borophosphosilicate glass with three B and two P to 14 Si (modelled as Si28B6P4O75), one CH4 molecule, at one cell's lowest site, centred 2.93 Å from the nearest atom of the undisturbed glass, closest contact H to O 2.55 Å by r2SCAN on r2SCAN+rVV10 geometries (remark: not checked against measurements; the glass is a bond-switching model) => solution energy E_sol (gas-phase reference, negative = bound) -0.04 eV
a-SiO₂, one CH4 molecule, energetically preferred site in one glass model, centered 3 Å from the nearest atom of the unperturbed network, closest approach H–O at 2.44 Å by r2SCAN+rVV10 (remark: not checked against measurements; a learned potential made the glass) => solution energy E_sol (gas-phase reference, negative = bound) -0.26 eV, zero-point energy correction to the solution energy 0.06 eV
AlNi (space group Pm-3m, cubic), sodium-for-aluminum substitution by RPBE on r2SCAN geometries (remark: not checked against measurements) => heat of solution of sodium (references: bulk Na and bulk Al) 2.90 eV
Cu_i in amorphous GeSe, q = +1, EF = Eg/2 above the VBM, average of the lowest-energy sites of all cells by DD-PBE0 on r2SCAN geometries (remark: not checked against measurements; a learned potential made the glass) => solution energy referenced to the isolated Cu atom -3.32 eV